Simulation summary

Calculations on a surface Zn atom (bonded to 3 O, and to N of the adsorbate; 1.2 Å below the adsorbate-free surface's top heavy atom) beside intact adsorbed pyridine on amorphous InGaZnO4 with 6.9 OH per nm² (coverage 0.86 per nm²) with PBEsol ΔSCF on r²SCAN+rVV10 geometries (remark: its lab check passed, but had no case like this; one small patch, and a learned potential made the glass; the surface is metastable, as it has a lower form; a bond of the surface opens) yield a ΔBE(Zn 2p3/2) vs. the substrate peak of 0.03 eV. Calculations on a surface Zn atom (bonded to 4 O; 1.2 Å below the adsorbate-free surface's top heavy atom; one of 3 alike) beside reacted AlMe2Cl (split into C2H6Al (on O) and Cl (on Zn)) on hydroxylated wurtzite ZnO(0001), with 5.6 bridging OH per nm² (coverage 0.92 per nm²) with HSE06 ΔSCF on r²SCAN+rVV10 geometries (remark: its lab check passed, but had no case like this; the slab has an unscreened polarization field; the slab's own field lowers the top's lines by roughly 0.2 eV against the substrate's; other products may be lower) yield a ΔBE(Zn 2p3/2) vs. the substrate peak of 0.54 eV.